- RuMgGd4 in F-43m, No. 216: r2SCAN ΔHf -0.20 eV per atom
- V2Cs5Se6 in C2/m, No. 12: PBEsol (remark: the magnetic order is undecided) magnetic moment per atom 0.08 μB per atom
- WO3(310) surface in I-42d, No. 122: r2SCAN+U surface energy 0.62 J m⁻²
- BeRuGe in I4mm, No. 107: r2SCAN density ρ 8.45 g/cm3, energy relative to competing phases 34 meV/atom, crystal binding energy relative to isolated atoms 4.98 eV per atom
- LaSrC4(10-1) surface in P2/c, No. 13: r2SCAN surface energy 0.52 J m⁻²
- CaNiCo2O6 in P-31m: r2SCAN+rVV10 bulk modulus B 137 GPa
- InHf2SbO8 in Immm, temperature: 300: Boltzmann equation in PET-MAD, on a structure that the potential relaxed and DFT didn't isotropic average of the lattice thermal conductivity κl at 300 K from MLP-based BTE calculations 21.38 W/(m K), phonon thermal conductivity in the direction of highest conductivity at 300 K from Boltzmann transport calculations with an ML potential 28.39 W/(m K), lowest principal lattice thermal conductivity (LTC) at 300 K from a phonon BTE calculation with a machine learning potential (MLP) 17.84 W/(m K), MLIP-based Boltzmann-transport lattice thermal conductivity anisotropy (highest/lowest direction) at 300 K 1.59, average isotopically pure lattice thermal conductivity at 300 K (BTE, machine-learning potential) 21.51 W/(m K), mean relative phonon linewidth at 300 K (BTE, machine-learning potential) 1.14 %
- SF7B(100) surface in P-4, No. 81: r2SCAN+rVV10 E_vac − E_VBM 9.47 eV
- V2Ta6CaSr7O24 in R32, No. 155: r2SCAN maximum local magnetic moment 1.84 μB, magnetization 0.09 T, abs(P(EF)) 100 %, lowest energy among non-FM spin configurations, referenced to FM 10 meV per magnetic atom
- Mo2W3Mg5Sr10O30 in I4/m, No. 87: r2SCAN density ρ 5.98 g/cm3, energy relative to competing phases 0 meV/atom, crystal binding energy relative to isolated atoms 5.91 eV per atom
- AlFe5S8 in F-43m, No. 216: r2SCAN ΔHf -0.63 eV per atom
- PtLaSi2(100) surface in Cmcm, No. 63: r2SCAN work function φ 3.87 eV